TiAgIn(001) [C2/m], 9.6 Å thick / r2SCAN meta-GGA (remark: doubtful: a label or description may not fit the structure that was computed) / DOS near EF (about ±0.2 eV): 0.589 states/eV per atom / spin polarization P close to the Fermi level: 14.13 % / largest atomic spin magnetic moment: 1.351 μ_B
Ta4Pt(100) [I4/m], 7.1 Å thick / r2SCAN meta-GGA / DOS near EF (about ±0.2 eV): 0.799 states/eV per atom
TaVB4(11-20) [P6/mmm], 6.1 Å thick / r2SCAN+D3(BJ)-ATM+SOC / DOS near EF (about ±0.2 eV): 0.222 states/eV per atom
Pd4Cu3Ga2, thin (10-10)-oriented layer, approximately 7 Å thick, indexed in the ordered unit cell, with Zn on the outermost Cu sites / DFT (PBEsol) (remark: doubtful) / DOS near EF (about ±0.2 eV): 0.379 states/eV per atom
NiI3 [R-3] / rVV10 (remark: doubtful: the cells may differ in a second way, such as a distortion that only some of them made, so their differences needn't come from the stated change) / DOS near EF (about ±0.2 eV): 0.866 states/eV per atom
Nb3Rh7(100) [C2/m], 6.9 Å thick / HSE12s / DOS near EF (about ±0.2 eV): 0.555 states/eV per atom
RhNi2Te6(11-20) [P-31m], 10.1 Å thick / r2SCAN meta-GGA / DOS near EF (about ±0.2 eV): 0.527 states/eV per atom
ScZrRuAg [P4mm], (110) surface, 4.5 Å film / r2SCAN meta-GGA / DOS near EF (about ±0.2 eV): 0.680 states/eV per atom
Sr3Ir2Ga4 [C2/m], (010) surface, 6.7 Å film / vdW-DF / DOS near EF (about ±0.2 eV): 0.507 states/eV per atom
CrRh5(010) [Cmmm], 16.8 Å thick / r2SCAN+rVV10 / DOS near EF (about ±0.2 eV): 1.099 states/eV per atom / spin polarization P close to the Fermi level: 24.55 % / largest atomic spin magnetic moment: 2.682 μ_B
HfTi2Te6 [P-31m] / rVV10 / DOS near EF (about ±0.2 eV): 0.503 states/eV per atom / Hill-averaged shear modulus GH: 19.14 GPa / E_Hill: 47.99 GPa / elastic stiffness c11: 73.53 GPa / elastic stiffness c12: 20.11 GPa / elastic stiffness c13: 17.09 GPa
Nb2RuTe4 [C2/m] / HISS / DOS near EF (about ±0.2 eV): 0.246 states/eV per atom
Ca2Ag [I4/mcm] / HSE06 hybrid DFT / DOS near EF (about ±0.2 eV): 0.612 states/eV per atom
Sc2Cu2In(100) [P4/mbm], 7.1 Å thick / r2SCAN meta-GGA (remark: doubtful) / DOS near EF (about ±0.2 eV): 0.924 states/eV per atom
Mg2TiAu3 [P4/mmm] / mBEEF / DOS near EF (about ±0.2 eV): 0.458 states/eV per atom / spin polarization P close to the Fermi level: 13.72 % / largest atomic spin magnetic moment: 0.966 μ_B
TaRh3(10-10) [P63/mmc], 9.5 Å thick / r2SCAN meta-GGA (remark: doubtful) / DOS near EF (about ±0.2 eV): 0.747 states/eV per atom